First-principles data

crystal, system, method, average effective coordination number of N, average length of bonds to N [Å]
layered hexagonal (held flat) GaN with Ca on 16.7% of the cation sites and Hf on 16.7% of the cation sites, "clamped to the wurtzite phase's (0001) plane at +2% biaxial strain, one quasi-random Ga32Ca8Hf8N48 cell", r2SCAN+rVV10, 3.3, 1.977